Calculations on Be on Ga's site at the Sb core of the 90° Shockley partial in GaSb in F-43m (Burgers vector 1/6⟨112⟩, line along ⟨110⟩, glide plane (111), core structure: glide set, with the double-period reconstruction, one defect per 17.3 Å of line) with r²SCAN yield a distance from Be to its nearest atom (at the core, charge -1) of 2.45 Å, a Löwdin charge of Be (at the core, charge -1) of 1.29 e, a distance of its best site from the core's centre (charge -1) of 1.1 Å and an excess Voronoi volume of its best site in the clean core (charge -1) of 2.3 %.